Calculations on monoclinic C₇H₆K₃N₃O₄PbS₃ (space group P2₁/m) with r2SCAN+rVV10 yield a density of 2.43 g/cm³. Calculations on tetragonal Al₄Au₈La (space group I4/mmm) with r2SCAN yield a density of 12.9 g/cm³. With r2SCAN, we obtain for Nb5MnRu6 (space group Immm) a density of 10.1 g/cm³. Calculations on tetragonal VNb₂O₆ (space group P4₂/mnm) with r2SCAN+U yield a density of 5.32 g/cm³. With r2SCAN, we obtain for orthorhombic AgPd₅As₂ (space group Immm) a density of 9.89 g/cm³. Calculations on monoclinic AuY₂P₂O (space group C2/m) with r2SCAN (remark: elastically unstable) yield a density of 6.70 g/cm³. With r2SCAN, we obtain for tetragonal Sn₄GaNi₃Y₂ (space group P4̄m2) a density of 7.57 g/cm³. Calculations on orthorhombic UBaSi₂O₈ (space group Cmcm) with r2SCAN yield a density of 5.19 g/cm³.